Q: What does r²SCAN give for a LuSn gate electrode on a-HfO$_{2}$ (remark: a learned potential made the glass; this method failed a lab check: effective work function on HfO₂)?
A: The effective work function is 3.29 eV.

Task: estimate the r²SCAN result for an AuZr gate electrode on a-HfO$_{2}$ (remark: a learned potential made the glass; this method failed a lab check: effective work function on HfO₂).
Answer: effective work function 3.62 eV

Q: What does r²SCAN give for an Ir$_{3}$Mg gate electrode on a-ZrO$_{2}$ (remark: a learned potential made the glass; this method failed a lab check: effective work function on HfO₂)?
A: The effective work function is 4.13 eV.

Q: What does r²SCAN give for a Cu$_{3}$Au gate electrode on a-HfO$_{2}$ (remark: a learned potential made the glass; this method failed a lab check: effective work function on HfO₂)?
A: The effective work function is 4.22 eV.